First-principles data

Y3In (I4/mmm) was studied in r2SCAN, where its average atomic basin volume of yttrium from Bader analysis equals 24.2 Å^3 and its average atomic basin volume of indium from Bader analysis equals 43.3 Å^3. Within r2SCAN, Bi2InO4Br (P4/mmm, no. 123) is found to have an average atomic basin volume of bismuth from Bader analysis of 20.1 Å^3, an average atomic basin volume of indium from Bader analysis of 11.8 Å^3, an average atomic basin volume of oxygen from Bader analysis of 12.7 Å^3 and an average atomic basin volume of bromine from Bader analysis of 32.4 Å^3. CoRuS2 (P-4m2, no. 115) was studied in r2SCAN+rVV10, where its average atomic basin volume of cobalt from Bader analysis equals 11.1 Å^3, its average atomic basin volume of ruthenium from Bader analysis equals 15.4 Å^3 and its average atomic basin volume of sulfur from Bader analysis equals 20.4 Å^3. C15H13FN2O (P21) was studied in r2SCAN+rVV10, where its average atomic basin volume of carbon from Bader analysis equals 10.1 Å^3, its average atomic basin volume of hydrogen from Bader analysis equals 6.0 Å^3, its average atomic basin volume of oxygen from Bader analysis equals 16.7 Å^3, its average atomic basin volume of nitrogen from Bader analysis equals 15.2 Å^3 and its average atomic basin volume of fluorine from Bader analysis equals 16.6 Å^3.